harmonic transition-state theory on RPBE//rev-vdW-DF2 predicts that surface scission of the Co–CH3NC(CH3)NCH2 bond, Co(CH3NC(CH3)NCH2)* → Co* + CH3NC(CH3)NCH2*, on CoSi2(110) with mixed Co/Si termination (remark: an earlier saddle may be higher) has a log10 of the rate constant of the forward reaction in s⁻¹ at 200 °C of 11.0, a log10 of the rate constant of the forward reaction in s⁻¹ at 300 °C of 11.4, a log10 of the rate constant of the forward reaction in s⁻¹ at 400 °C of 11.7 and a log10 of the reverse rate coefficient in s⁻¹ per surface site at 300 °C, for unit coverages of the reacting species of 4.1.